1. WCr in Pm-3m: r2SCAN+SOC local orbital moment on W for spin quantisation along the a axis -0.008 μ_B
2. Cs2NaBiBr6 in P21/c: r2SCAN+rVV10 mean Bader charge on cesium atoms 0.87 e, mean Bader charge on sodium atoms 0.87 e, mean Bader charge on bismuth atoms 1.55 e, mean Bader charge on bromine atoms -0.69 e
3. K2Ag2TiS4 in P42/mcm: r2SCAN+rVV10 atomic volume 24.6 A^3/atom
4. CsIrHBr6 in P1: r2SCAN+rVV10 energy above the hull (EAH) 85 meV per atom, cohesive energy (E_coh) 2.82 eV/atom, crystal density 4.75 g cm⁻³, DFT+SOC formation energy -0.654 eV/atom